We ran r²SCAN on HSE06 geometries on V_B in c-BN (charge -1, spin 1, about Cs symmetry, nucleus: B with 4 N at 1.52 to 1.59 Å, 1.52 Å from the atom with the most spin, mean of 4 alike) and found that its CQ(¹¹B) is 0.47 MHz and its spin-up minus spin-down electron count in the atom's Voronoi cell is -0.007 electrons.